Calculations on a Ge₂Si₂BrCl(0001) slab [P3̄m1, no. 164] with r²SCAN+rVV10 yield a surface energy per unit area of 0.1 J m-2.
Calculations on Sc₃InS₆ [R3, no. 146] with r2SCAN yield a lattice thermal conductivity along the most conductive direction at 300 K (BTE, r2SCAN) of 3.15 W/(m K).
With HSE06, we obtain for PbSnC₄N₂H₁₆I₆ [P1, no. 1] a computed Eg of 1.8 eV.
Calculations on RaBr₂ [Fm3̄m, no. 225] with r2SCAN yield a cell volume per atom of 41 A^3/atom.